First-principles data

HSE06+D3(BJ) gives SbTe (P-3m1) a calculated energy separation between the highest filled and lowest empty states of 0.035 eV.
PBEsol+DMFT predicts that a neutral Fe vacancy in NaFeAlH6 (P312, No. 149) (72-atom simulation cell) (remark: doubtful: the result may have an error that comes from the set-up or the analysis) has a maximum long-time d-shell magnetic moment in the paramagnetic phase of 0.028 Bohr magnetons and a highest instantaneous on-site magnetic moment of the d electrons of 1.286 Bohr magnetons.
PET-OMat-S (machine-learned potential) predicts that La substituting for Ti in C15 TiCo2 (Fd-3m) (1 in 8) has a substitution energy E_sub of 1.65 eV.
DFT (r2SCAN) gives a neutral In vacancy (site 1 of 3) in In3Ga2Al2As7 (P1, No. 1) (28-atom simulation cell) a mean outward displacement of first-shell atoms from the defect site of -0.252 Å and a maximum change in position of a host atom of 0.333 Å.
AM05 gives a neutral Ag vacancy (site 3 of 3) in Au4Ag3Bi (Pmma, No. 51) (vs. pure elements, 32 atoms/cell) (remark: doubtful: it includes the strain energy of another functional's geometry) an energy of formation of 0.97 eV.
SevenNet-l3i5 (machine-learned potential) gives neutral Ge on the Sn site (4-fold site) in La2Ir4Sn3Ge (P-4m2, No. 115) (vs. pure elements, 30 atoms/cell) an energy of formation of -0.69 eV.
DFT-PBEsol predicts that the (010) face of Cs2Al2P2S (C2/m, No. 12) (t_film = 4.0 Å) has an E_vac − E_CBM of 1.78 eV.
DFT (r2SCAN) predicts that a Nb-on-Mo substitution (site 3 of 3) in WMo6 (I4/mmm, No. 139) (dopant: Nb, 3.33%) has a D(E) averaged from about 0.4 eV below to about 0.4 eV above EF of 0.545 states/eV per atom.
hybrid DFT (HSE06) gives a neutral Mg vacancy (next to 2 Au, 5 La, 4 Mg and 1 Pd) in Mg4La2PdAu (Amm2) (32-atom cell, from the pure elements) (remark: doubtful: it includes the strain energy of another functional's geometry) an energy of formation of 1.55 eV.
rev-vdW-DF2 gives Ag3ClF5 (Imm2, No. 44) a calculated band-gap energy of 0.00 eV.
r2SCAN+D3(BJ) predicts that TiPtS3Se (Cm, No. 8) has a Hill shear modulus of 25.36 GPa, an E_VRH of 63.44 GPa and a Poisson's ratio νH in the Hill approximation of 0.251.
hybrid DFT (HSE06) gives a neutral Bi vacancy in BaAu3Bi3 (P6_3/m, No. 176) (vs. pure elements, 28 atoms/cell) (remark: doubtful: it includes the strain energy of another functional's geometry) an energy of formation of 1.02 eV.
DFT-PBEsol predicts that Mg3ZnSeS2Te (Pmm2, No. 25) has a hole conductivity effective mass (directional harmonic mean) of 0.611 m0 and a ΔH_mix relative to Mg3ZnSe3Te (Pmm2) and Mg3ZnS3Te (Pmm2) of 9.454 meV/atom.
sX-LDA gives Rb2PdBr4Cl2 (I4/mmm) a calculated direct band gap of 1.303 eV.
r2SCAN+D3(BJ) gives a nanosheet of Mo4S5Se2Te (Pm, No. 6) (3 layers thick) (remark: doubtful) an ionization energy of 4.29 eV.
DFT (r2SCAN) gives Co substituting for Cu (site 1 of 2) in Cu2SbTe3 (Cc) (1 in 12) a substitution energy E_sub of 0.70 eV.